We ran r2SCAN+rVV10 on C18H28CoN14O2S2 in P-1 and found that its electron effective mass me* at 5° to [1−10] is 13 m_0.

When B2Ca2CoO6 in C2/m is calculated with r2SCAN+U, the effective mass of conduction electrons along a direction inclined 10° to the reciprocal lattice vector a* is 19 m_0.

When H2Li2SSe in Pmc2_1 is calculated with r2SCAN, the electron effective mass along the c axis is 0.21 m_0, the effective electron mass in the b direction is 1.2 m_0 and the effective mass of electrons along the crystallographic a axis is 1.4 m_0.

We ran r2SCAN+rVV10 on Ag2S4ThTl2 in C2/m and found that its me* at 21° from c is 0.22 m_0, its effective electron mass in the b direction is 0.37 m_0 and its electron effective mass me* at 13° to [101] is 0.68 m_0.